DFT results

We ran RPBE//rev-vdW-DF2 on surface decomposition of SiH₂I₂* to SiH₂I* + I* on the Si termination of NiSi₂(111) (remark: not checked against measurements) and found that its reaction energy (each species adsorbed separately) is -0.99 eV. When W (J ∥ [11̄1] on (110), single crystal, Fuchs-Sondheimer-type diffuse surfaces with p = 0) is calculated with r2SCAN + a Boltzmann size-effect model, the thin-film resistivity at 295 K (5 nm thick) is 9.60 μΩ cm, the thin-film resistivity at 295 K (10 nm thick) is 7.59 μΩ cm and the thin-film resistivity at 295 K (20 nm thick) is 6.37 μΩ cm. When the transition state in the aqueous cleavage of the Ge-Si bond of Ge(SiH3)3-SiH3 (a cluster model of SiGe) by HF (3 further explicit waters, etchant at 1 mol/L, direct path with no adduct; at this point: Ge-F forms, Ge-Si breaks and 4 H transfers) is calculated with ωB97M-V/SMD//B3LYP-D4, the Ge-Si Wiberg bond order (bond to the leaving group) is 0.13, the intrinsic atomic orbital charge on the central Ge is 0.28 e, the intrinsic atomic orbital charge on the leaving Si is -0.16 e and the Ge-F Wiberg bond order (forming bond) is 0.48. We ran r2SCAN with semicore states on an O atom (bonded to 1 Ga and 2 Zn at 1.84 to 1.97 Å) in a-InGaZnO₄ model prepared by cooling at 270 K/ps (undefected host, quenched structure no. 2) (remark: such values missed their lab check; a learned potential made the glass; the sign means little, as η is near 1) and found that its quadrupole coupling C_Q of ¹⁷O is 3.52 MHz. When the gas-phase reaction MoO2Cl2 + H2 → MoO2HCl + HCl is calculated with ωB97M-V//PBE0-D3(BJ) (remark: not checked against measurements), the reaction enthalpy at 298 K is 112.6 kJ/mol, the Gibbs energy of reaction at 298 K and 1 bar is 103 kJ/mol, the Gibbs energy of reaction at 500 K and 1 bar is 96 kJ/mol and the Gibbs energy of reaction at 700 K and 1 bar is 91 kJ/mol. When the dissociative (e,2e) reaction of gas-phase PtS yielding Pt⁺ and atomic S is calculated with ωB97M-V//ωB97X-D3(BJ) (remark: not checked against measurements; unsure, as CCSD(T) disagrees; includes a large, rough spin-orbit shift), the thermochemical threshold energy at 0 K is 12.37 eV. When the aqueous conversion of [Sn(NH2OH)(OH)4(H2O)] (distorted octahedral, singlet, ligand bound by 1 amine N, protonated at O on N) to [Sn(NH2OH)(OH)4] (trigonal bipyramidal, singlet, ligand bound by 1 amine N, protonated at O on N) (balanced by liquid water; ligand, in any protonation state: hydroxylamine) is calculated with LC-ωPBE-D3(BJ)/SMD//B3LYP-D4 with no outer waters (remark: not checked against measurements), the standard Gibbs energy change at 25 °C is 5.3 kJ/mol. We ran r2SCAN+rVV10 on the etch step F2(g) → F (on a further Ge and a further Si) + F (on a further Si), with the surface's Ge-Si parted (the first reaction of F2 near the Si-Ge back bond of (*Ge)SiF3; once the site has reacted with 2 F2; Ge in place of three of the site's Si neighbours) on dimer-reconstructed Si(100)-(2×1) surface with each dimer atom capped by one F (cell area 1.18 nm²) (remark: the saddle may be that of another motion) and found that its zero-point correction to the activation barrier (from the adsorbed state) is 0.00 eV and its zero-point correction to the transition-state energy (relative to the separated reactants) is 0.02 eV. When CH₃CO* → CH₃* + CO* on Ni(111) is calculated with RPBE//rev-vdW-DF2, the activation barrier from the adsorbed reactant is 0.98 eV. We ran ωB97M-V/SMD//B3LYP-D4 on the aqueous oxidation of the Si-H bond of Si(GeH3)2(SiH3)-H (a cluster model of SiGe) by peracetic acid (3 further explicit waters, etchant at 1 mol/L, one-step oxidation) (remark: this method missed its lab check) and found that its Gibbs energy of the reactant complex relative to the separated reactants (25 °C) is 22.0 kJ/mol and its Gibbs energy of the product complex relative to the separated reactants (25 °C) is -381.3 kJ/mol. We ran PW6B95-D3(BJ)//ωB97X-D3(BJ) on a reaction intermediate on the gas-phase addition pathway from WOCl₄ and BH₃ to WH(BH₂O)Cl₄ (singlet state, old and new bonds both present) (remark: not checked against measurements) and found that its enthalpy at 298 K relative to the separated reactants is -60.2 kJ/mol. We ran r2SCAN + transition-state theory with a kT/h prefactor on an As dangling bond (backed by two Ga) near the interface of Al2O3 on As-terminated GaAs(001) (0.7 Å into the GaAs from interface 1, the upper As-terminated (001) face of GaAs against Al2O3, total charge +1, reaction: As-H + H in a bond of the channel → bare As + H2) (remark: one path at one site in one model; the bonds that change differ from those named; an end point may not be fully relaxed; a higher saddle may be missing; more than one step, with one saddle converged; not checked against measurements) and found that its log10 of the zero-point-corrected reverse rate per second (at 125 °C) is -5.9 and its log10 of the zero-point-corrected reverse rate per second (at 400 °C) is 2.0. When CO adsorbed on Si-terminated C54-TiSi2(111) is calculated with RPBE//rev-vdW-DF2 (remark: the same calculation in rev-vdW-DF2 missed its lab check), the adsorption energy (negative if bound) is -0.90 eV and the formation energy (against CH4(g), H2O(g) and H2(g)) is 1.82 eV. When an O atom (bonded to 1 In and 3 Zn; 2.92 Å from the defect) at an O vacancy holding one H (charge +1; as H on metal; the missing O was bonded to 3 In and 1 Zn; nearest metals Zn at 2.0 Å, In at 2.1 Å, In at 2.2 Å, In at 2.7 Å and Zn at 2.8 Å) in amorphous InZnO_x (In/Zn = 1/3) is calculated with HSE06 on r2SCAN geometries (remark: such values missed their lab check; a learned potential made the glass), the quadrupole coupling C_Q of ¹⁷O is 3.36 MHz. When a substitutional Mo impurity (Mo_C) in C (Fd3̄m) is calculated with r2SCAN, the Bader charge of the Mo atom (defect charge +2) is 1.66 e, the Bader charge of the Mo atom (defect charge +1) is 1.52 e, the Bader charge of the Mo atom (defect charge 0) is 1.31 e and the Bader charge of the Mo atom (defect charge -1) is 1.05 e. When an added Ga atom in a-Al₂O₃ (Fermi level in the centre of the gap) is calculated with HSE06 on r2SCAN geometries (remark: not checked against measurements; a learned potential made the glass), the most stable charge state is 1 e. When the gas-phase reaction Ni(CO)3(CNMe) → Ni(CO)2(CNMe) + CO (CNMe: methyl isocyanide) is calculated with a collision-limit estimate on r2SCAN-D4//PBE0-D3(BJ) (remark: not checked against measurements), the log10 of an upper bound on the high-pressure rate constant in s⁻¹ (200 °C) is 3.3, the log10 of an upper bound on the high-pressure rate constant in s⁻¹ (300 °C) is 5.9 and the log10 of an upper bound on the high-pressure rate constant in s⁻¹ (400 °C) is 7.7. We ran scalar-relativistic r2SCAN on a homonuclear pair of neutral gallium atoms in isolation (lowest-energy electronic state found) and found that its energy of the next electron configuration found above the lowest (0.35 Å apart) is 0.25 eV, its energy of the next electron configuration found above the lowest (0.4 Å apart) is 0.79 eV, its energy of the next electron configuration found above the lowest (0.45 Å apart) is 0.25 eV, its energy of the next electron configuration found above the lowest (0.5 Å apart) is 0.42 eV, its energy of the next electron configuration found above the lowest (0.9 Å apart) is 0.73 eV and its energy of the next electron configuration found above the lowest (1 Å apart) is 0.06 eV. We ran r2SCAN+rVV10 on pseudomorphic Re on Cu(110) (2 monolayers) and found that its work function is 5.09 eV, its shortest distance from the first layer to substrate Cu is 2.64 Å, its Bader charge per atom of the first layer is 0.06 e, its magnitude of the top layer's Hirshfeld spin moment per atom is 0.00 μB and its top layer's d-band centre relative to the Fermi level is -1.22 eV. We ran HSE06 on O vacancy near the amorphous SiO₂/amorphous InGaZnO₄ interface (model 2) (5.5 Å deep in the a-InGaZnO₄ layer measured from interface 2, bonded to 3 Ga and 1 In) (remark: one site in one model) and found that its net spin moment (charge state 0) is 0.00 μB and its shortest distance across the vacancy, Ga-In (charge state 0) is 3.22 Å. We ran transition-state theory on CCSD(T)//PBE0-D3(BJ) on the gas-phase reaction BMe2(NEtMe) → BHMe2 + MeN=CHMe (remark: not checked against measurements) and found that its log10 of the high-pressure rate constant in s⁻¹ (200 °C) is -13.2, its log10 of the high-pressure rate constant in s⁻¹ (300 °C) is -8.6 and its log10 of the high-pressure rate constant in s⁻¹ (400 °C) is -5.3. We ran HSE06 + a hydrogenic model with r2SCAN's band mass on a Na interstitial (Naᵢ) in tetragonal perovskite PbTiO₃ (remark: a lower state may be missing; the host's gap is unsure; this method missed its lab check) and found that its transition level above valence band (+1/0) is 3.14 eV and its transition level below conduction band (+1/0) is 0.01 eV. When the reaction O-H* + Hf(NEtMe)4 → O-Hf(NEtMe)3* + HNEtMe (first ligand exchange) on hydroxyl-terminated hexagonal La₂O₃(0001) with a surface OH density of 10.0 nm⁻² (surface supercell of 1.20 nm²) is calculated with r2SCAN+rVV10 (remark: crowded by its periodic images), the Bader charge of the reacting Hf atom at the transition state is 2.56 e and the Bader charge of the reacting N atom at the transition state is -1.22 e. When Ti(HCl)NCl(a) → TiNCl(a) + HCl(a), TiN(100), N/Ti termination is calculated with harmonic transition-state theory on RPBE//rev-vdW-DF2 (remark: freeing the products takes more than this barrier; a reactant or product has no intact minimum), the log10 of the forward rate constant in s⁻¹ (200 °C) is 10.8, the log10 of the forward rate constant in s⁻¹ (300 °C) is 11.1 and the log10 of the forward rate constant in s⁻¹ (400 °C) is 11.3.